r2SCAN predicts that a (100) slab of Y<sub>12</sub>Ni<sub>6</sub>Pb [Im-3] (outermost layer 4 Y, subsurface Ni) has a surface relaxation Δz of the outer Y atoms (relative to the slab center, outward positive) of -0.17 Å.
r2SCAN gives a (11-2) slab of Dy<sub>2</sub>Al<sub>3</sub>Si<sub>2</sub> [C2/m] (outermost layer Si, subsurface Dy<sub>2</sub>Al<sub>3</sub>) a surface relaxation Δz of the outer Si atoms (relative to the slab center, outward positive) of 0.06 Å.